Computed values

| Formula | System | Theory | Remark | Result |
|---|---|---|---|---|
| Si(CH$_3$)(NH$_2$)$_2$-NHSiH$_3$ (SiCN cluster model), second transition state of Si-N bond cleavage by OH⁻ with N(CH$_3$)$_4$⁺ in aqueous solution | 3 further explicit waters, etchant at 1 mol/L, its parts already together, associative path; at this point: Si-N breaks and H transfer | B3LYP-D4/C-PCM | - | internuclear distance of the scissile Si–N bond to the leaving group 2.076 Å; modulus of the imaginary frequency ω$_i$ 1090 cm^-1 |
| the reaction CH3OH* + Cl* → CH3O* + HCl* on Mo(110) precovered with 5.3 Cl per nm² | 1.12 nm² cell | RPBE//rev-vdW-DF2 | not checked against measurements; the layer rearranges into a higher form than its reference, and a lower one may exist; an adsorbed state may be short-lived | ΔE$_r$ (each adsorbed species calculated separately) 0.79 eV |
| 4H-SiC | interstitial Si, 4H polytype, charge +1, spin 1/2, about C1 symmetry, nucleus: C with 4 Si at 1.87 to 1.90 Å, 6.64 Å from the atom with the most spin | HSE06 | this charge is never the stable one; probably depends on the cell's size; sensitive to the k-mesh; rough, as it's sensitive to the k-mesh | ¹³C isotropic hyperfine parameter a$_{iso}$ 29.6 MHz; b(¹³C) (where A∥ = a + 2b) -0.37 MHz |
| reaction TiCpCl3* → TiCpCl2* + Cl* on Si-terminated C54-TiSi2(111) precovered with 3.3 (Cp) per nm² | surface cell area 1.82 nm² | harmonic transition-state theory on r²SCAN+rVV10//rev-vdW-DF2 | the same calculation in rev-vdW-DF2 missed its lab check on clean surfaces' barriers; only an estimate, as no saddle converged; may be too fast, as any rise to the separated fragments isn't counted | log10 of the rate constant of the forward reaction in s⁻¹ at 200 °C 2.6; log10 of the rate constant of the forward reaction in s⁻¹ at 300 °C 4.5; log10 of the rate constant of the forward reaction in s⁻¹ at 400 °C 5.8; decadic logarithm of the reactive sticking coefficient at 300 °C in the absence of blocking by the layer -7.4 |
| CH$_3$CH$_2$OH(ads) → CH$_3$CHOH(ads) + H(ads) on Me-amd-precovered (2.5 nm⁻²) Ir(111) | 1.61 nm² cell, Me-amd: N,N'-dimethylacetamidinate | optB88-vdW//rev-vdW-DF2 | the same calculation in rev-vdW-DF2 missed its lab check on clean surfaces' barriers | forward activation barrier from the adsorbed reactant 0.96 eV; E$_a$,rev (from separately adsorbed products) 0.89 eV |
| H_O in a-InAlO (In:Al = 2:1) | two H–In bonds (1.79 Å, 2.01 Å), first O neighbour of H at 2.60 Å, defect in the +1 charge state | r2SCAN | a learned potential made the glass; this method's wavenumbers just missed their lab check | highest harmonic vibrational frequency of H 1651 cm^-1; Bader charge of H -0.43 e |
| (101) surface of α-cristobalite SiO$_2$ with a single-silanol density of 4.9 nm⁻² | surface O atom (bonded to Si, and to Mo of the adsorbate; 0.3 Å below the adsorbate-free surface's top heavy atom) beside the adsorbed product of the step O-MoCl4* + H2O2 → O-MoCl3(OOH)* + HCl (earlier: MoCl5 binds at O-H and loses Cl as HCl), adsorbed at an areal density of 0.61/nm² | r²SCAN+rVV10 | the product may have lower forms | bond length d(O-Si) 1.66 Å; distance from surface O to the bonded Mo atom of the adsorbate 1.83 Å |
| gaseous HfCl3(OSiMe3) | name: trichloro(trimethylsiloxo)hafnium | binary-encounter-Bethe (BEB) theory on G0W0 levels//ωB97X-D3(BJ) | not checked against measurements | maximum total electron ionization cross section σ$_{max}$ 28.0 Å²; position of the maximum in the electron ionisation cross-section 72 eV |
| bare (010) β-Ga$_2$O$_3$ | Cl atom (bonded to Si, and to Ga of the surface) of intact adsorbed SiMe3Cl, adsorbed at an areal density of 0.73/nm² | r²SCAN on r²SCAN+rVV10 geometries | the surface is metastable, as it has a lower form; at best metastable, as a reacted form is lower | atoms-in-molecules (AIM) charge on Cl in the ground state -0.70 e; Bader charge on Cl in the core-hole state, including the charge of the hole 0.00 e; ΔN$_{Bader}$ of the adsorbate (core-hole state minus ground state, overestimates charge transfer) 0.16 |
| clean Ru(0001) surface | band of the umbrella of CH3 bonded to C (2 modes per cell) at the reacting site after the step AlMe2(OiPr) → AlMe(OiPr)* + Me*, cell area 1.0 nm² | PBEsol | such values missed their lab check in r2SCAN+rVV10; the product may have lower forms | harmonic vibrational frequency (intensity-weighted average) 1327 cm^-1 |
| amorphous InGaZnO_x (In/Ga/Zn molar ratio 1/1/2) | Ga atom (with a share of the trapped electrons; neighbours O at 1.92, 1.94 and 1.95 Å; nearest metal Zn at 2.51 Å; 1.69 Å from the defect) at an O vacancy holding one H (charge -1; as H on metal; the missing O was bonded to 1 Ga and 2 Zn; nearest metals Zn at 1.6 Å, Ga at 1.7 Å, Zn at 2.1 Å, Zn at 3.2 Å and Ga at 3.3 Å) | r2SCAN | a learned potential made the glass; it may ionize in a larger cell; metals trap two of the electrons, and in HSE06 such forms are almost never as stable as charge +1 | s-electron gain inside the atomic sphere vs. the same atom with no defect 0.13 |
| hydroxylated monoclinic ZrO2(-111), with 4.5 bridging OH per nm² | N atom (in C4H13N2Si; bonded to 2 C and Si, and to Zr of the surface) of the adsorbed product of the step O-H* + SiH(NMe2)3 → O-SiH(NMe2)2* + HNMe2, coverage 0.75 per nm² | PBEsol ΔSCF on r²SCAN+rVV10 geometries | its lab check passed, but had no case like this; the product may have lower forms | BE(N 1s) relative to E$_{vac}$ of the surface prior to adsorption (single-line experimental calibration) 403.89 eV |